1. trigonal ordered Zr0.5Ti0.5S2 in P-3m1, #164, neutral zirconium vacancy (VZr), supercell size: 24 atoms: PBE+D3(BJ) (remark: doubtful: the moment doesn't fit the electron count, so bands are partly filled on this k-mesh) total spin magnetic moment of the cell 2.14 μ_B, largest single-site spin moment (m_max) 0.197 μ_B
2. Li3NbS4 in P-43m, As substituting for S, 1 in 16: PBEsol total spin magnetic moment of the cell 0.999 μ_B, largest single-site spin moment (m_max) 0.290 μ_B
3. rhombohedral Sc2InAlO6 in R3, #146, substitutional tungsten on the indium site (WIn), 1 out of 4: PBE total spin magnetic moment of the cell 3.003 μ_B
4. hexagonal ordered W0.25Mo0.75Se2 in P-6m2, #187, substitutional tin on the molybdenum site (SnMo) (site 1 of 2), 1 out of 9: r²SCAN+D3(BJ) (remark: doubtful: the moment doesn't fit the electron count, so bands are partly filled on this k-mesh) total spin magnetic moment of the cell 0.872 μ_B, largest single-site spin moment (m_max) 0.316 μ_B
5. trigonal In2Ga2SSe3 in P3m1, #156, substitutional arsenic on the sulfur site (AsS), 1 out of 4: LDA (remark: doubtful: the moment doesn't fit the electron count, so bands are partly filled on this k-mesh) total spin magnetic moment of the cell 0.543 μ_B, largest single-site spin moment (m_max) 0.097 μ_B
6. trigonal HfZrS3Se in P3m1, #156, substitutional antimony on the selenium site (SbSe) (next to 3 Hf), 1 out of 6: PBE (remark: doubtful: the moment doesn't fit the electron count, so bands are partly filled on this k-mesh) total spin magnetic moment of the cell 0.638 μ_B, largest single-site spin moment (m_max) 0.113 μ_B
7. rhombohedral lithium metaniobate in R3c, #161, neutral lithium vacancy (VLi), supercell size: 40 atoms: PBE total spin magnetic moment of the cell 1 μ_B, largest single-site spin moment (m_max) 0.095 μ_B
8. O3-potassium chromium disulfide, substitutional strontium on the potassium site (SrK), 25% Sr doping: LDA (remark: doubtful: the moment doesn't fit the electron count, so bands are partly filled on this k-mesh) total spin magnetic moment of the cell 12.08 μ_B, largest single-site spin moment (m_max) 3.179 μ_B
9. Li2TaNbO6 in R3, neutral Li vacancy (site 1 of 2), 40-atom cell: AM05 total spin magnetic moment of the cell 0.999 μ_B, largest single-site spin moment (m_max) 0.069 μ_B
10. Bi4S3Te3 in Cm, neutral Bi-on-S antisite (site 3 of 3), 30-atom cell: PBE+rVV10L (remark: doubtful) total spin magnetic moment of the cell 0.274 μ_B, largest single-site spin moment (m_max) 0.037 μ_B
11. WSeS, As substituting for Se in a sheet, 14.3% As: PBE (remark: doubtful) total spin magnetic moment of the cell 0.333 μ_B, largest single-site spin moment (m_max) 0.048 μ_B
12. diamond (carbon), substitutional phosphorus (PC), 1 out of 32: AM05 (remark: doubtful) total spin magnetic moment of the cell 0.000 μ_B, largest single-site spin moment (m_max) 0.000 μ_B